Calculated properties

GGA-PBEsol gives molybdenum germanide (MoGe2) (P6222) a density of 9.00 g/cm³, an energy above competing phases of 50 meV/atom and a states at Fermi level of 0.13 per eV per atom. In experiments on MoGe2 (β, MoSi2 type, I4/mmm), the density is 8.91 g/cm³ (X-ray). r2SCAN meta-GGA predicts that the (010) surface of Zr3TaN2 (Cmcm) has a surface energy of 2.30 J/m2. r²SCAN+rVV10 predicts that a (0 1 0)-oriented O7 Sc2 Si2 surface (P21/m) has a surface energy of 1.51 J/m2. G0W0 from r²SCAN, with the vacuum from r²SCAN predicts that a (1 1 2)-oriented scheelite-type ZrGeO4 surface has an ionisation energy by G0W0 of 9.62 eV and an electron affinity by G0W0 of 3.29 eV. r²SCAN+rVV10 predicts that the (0 0 1) face of lithium tantalum oxide (Li2TaO3) (Immm) has a surface energy of 1.25 J/m2. r2SCAN meta-GGA gives KAu2Sn intermetallic (Pnma) a bulk modulus of 47 GPa. r2SCAN meta-GGA gives Ga in an interstitial position (Ga_i) in yttrium zirconium nitride (YZr3N4) (Pm-3m) a change of the cell's net moment with one Ga atom added of 0.00 μB. HSE06 hybrid DFT gives zirconium tin oxide (ZrSn2O6) (P-31m) a volume of 12.1 Å³/atom. r²SCAN, from the Fermi surface gives HfCu2Al5 (I4/mmm) a mean plasma frequency of 5.46 eV. the study of a defect (r²SCAN+rVV10, against HSE06's band edges) predicts that a Tl-for-Cd substitution (Tl_Cd) in ordered Mg0.8Cd0.2Se (P3m1) has a defect's formation energy in mid-gap, under the growth that favours it of 0.65 eV. r2SCAN meta-GGA predicts that alpha-ThSi2-type LaSi2 has a shear modulus of 42 GPa and a Young's modulus of 107 GPa. r2SCAN meta-GGA gives Ca3 Ge1 O9 Si2 (P-1) a density of 3.19 g/cm³, an energy above competing phases of 10 meV/atom and a cohesive energy of 6.02 eV/atom. HSE06 hybrid DFT gives Al6 Na8 O25 Si6 (R3) a computed least direct gap of 3.10 eV. r²SCAN+rVV10 gives Ge1 O5 Sn1 Sr1 (P-1) a formation energy of -2.36 eV/atom. r²SCAN+rVV10 gives the (2 1 0) face of LiNdBi intermetallic (Pnma) a work function of 3.48 eV. r²SCAN+U predicts that titanium vanadium oxide (TiVO4) (P2/c) has a formation energy of -2.85 eV/atom. r²SCAN+rVV10 predicts that magnesium mercury cadmium selenide (MgHg2Cd2Se5) (I-4m2) has a density of 6.17 g/cm³, an energy above competing phases of 19 meV/atom and a cohesive energy of 2.61 eV/atom. r²SCAN+rVV10 predicts that scandium aluminum silicide (Sc3AlSi2) (Cmcm) has a formation energy of -0.74 eV/atom. r2SCAN meta-GGA predicts that Hf4GaN2 (Cmcm) has a net magnetic moment of 0.00 μB/atom. GGA-PBEsol gives strontium platinum phosphide (Sr3PtP4) (Immm) a formation energy of -1.00 eV/atom. the study of a defect (r²SCAN, against HSE06's band edges) predicts that Ni in an interstitial position (Ni_i) in lanthanum titanium oxide (La4Ti3O12) (R-3) has a defect's formation energy in mid-gap, under the growth that favours it of 0.20 eV and an interstitial's formation energy in mid-gap, from its element of 0.20 eV. r2SCAN meta-GGA gives the (1 3 -3) face of magnesium cadmium selenide (Mg2CdSe3) (Cc) a surface energy of 0.49 J/m2. r2SCAN meta-GGA gives scandium rhenium oxide (Sc3ReO) (C2/m) a volume of 16.2 Å³/atom. r2SCAN meta-GGA gives the (1 1 1) face of gadolinium indium oxide (Gd3InO6) (Ia-3) (on: cation) (remark: with the H2O split) an adsorption energy of H2O on a metal or metalloid ion of -2.15 eV.